Calculated properties

When diffusive transport of silicon along the Ir(111)/TiN(111) coincidence interface (TiN terminated by Ti) (16:13 surface unit cells, twist angle 13.9°, in-plane strain in TiN of 0.8% and 0.8%) is calculated with RPBE (remark: the same calculation in r2SCAN missed its lab check; an idealized interface; metastable, as the host can rebuild around the defect), the migration energy of the Si–vacancy pair on Ir sites along [-101] is 1.84 eV and the migration energy of the Si–vacancy pair on Ir sites along [1-21] is 1.84 eV.